First-principles data

At the AM05 level, monoclinic LiAuCs₄As₂ (C2/m) (remark: doubtful) shows a direction-averaged hole mass mh (harmonic mean) of 1.408 m0.

At the r2SCAN level, tetragonal CoNbSi (P4/nmm) shows a DOS within ~0.2 eV of EF of 0.456 states/eV per atom, a polarization-averaged intraband plasma energy of 2.702 eV, a free-carrier plasma energy in the ab plane of 2.848 eV, an ωp ∥ c of 2.383 eV, a (ρλ)_avg over directions of 22.16 10⁻¹⁶ Ω m² and a basal-plane ρλ of 20.40 10⁻¹⁶ Ω m².

At the PBEsol level, Mg3ZnSe4 (R-3m) shows a θD from elastic constants of 358.8 K.

At the r2SCAN level, orthorhombic Pb₃Ge₅ (Amm2) (+1.5% biaxial strain in the (010) plane) (remark: without LO-TO splitting) shows a highest Γ-point phonon frequency of 231 cm⁻¹.